{"compound": "rutile tin dioxide", "system": "Al_Sn-Ga_Sn complex, charge -1, spin 1/2, about Cs symmetry, nucleus: Sn with 6 O at 2.06 to 2.09 Å, 4.75 Å from the atom with the most spin", "method": "hybrid DFT (HSE06)", "remark": "the isotropic part lacks core polarization", "smallest-magnitude principal value of the ¹¹⁹Sn hyperfine tensor [MHz]": 14.9, "intermediate-magnitude principal value of the ¹¹⁹Sn hyperfine tensor [MHz]": 14.9, "largest-magnitude principal value of the ¹¹⁹Sn hyperfine tensor [MHz]": 16.3}